First-principles data

RPBE on rescaled r2SCAN geometries gives a pair of substitutional titanium (replacing iridium) and interstitial hydrogen atoms in iridium (Ir) (Fm-3m, cubic) (periodic simulation cell of 108 sites) (remark: not checked against measurements; only an order of magnitude, with no vibrational entropy) a log₁₀ Keq for the pairing reaction X + Y ⇌ XY at 100 °C (dilute limit, concentrations normalized per host atom) of 2.8 and a log₁₀ Keq for the pairing reaction X + Y ⇌ XY at 400 °C (dilute limit, concentrations normalized per host atom) of 2.2.